Computed values

| Compound | Method | Remark | Thermochemical threshold energy at 0 K [eV] |
|---|---|---|---|
| gas-phase dissociative ionization e⁻ + CrO2H(NMe2) → Cr(O)H(NMe2)⁺ + O + 2 e⁻ | CCSD(T)//ωB97X-D3(BJ) | not checked against measurements; some of this molecule's thresholds have a large triples correction | 14.05 |
| gas-phase dissociative electron attachment e⁻ + CuCl(PMe3) → Cu(PMe3) + Cl⁻ | CCSD(T)//ωB97X-D3(BJ) | not checked against measurements | 1.73 |
| gas-phase dissociative ionization e⁻ + HfCp(OH)2 → HfCp(OH) + OH⁺ + 2 e⁻ | CCSD(T)//ωB97X-D3(BJ) | not checked against measurements | 18.45 |
| gas-phase dissociative ionization e⁻ + InMe2(NEtMe) → InMe(NEtMe)⁺ + CH3 + 2 e⁻ | CCSD(T)//ωB97X-D3(BJ) | not checked against measurements | 8.65 |